Calculations on rhombohedral Pd2GaSn3 (space group R-3m) with r2SCAN yield a shear modulus of 23 GPa and an E-modulus of 63 GPa.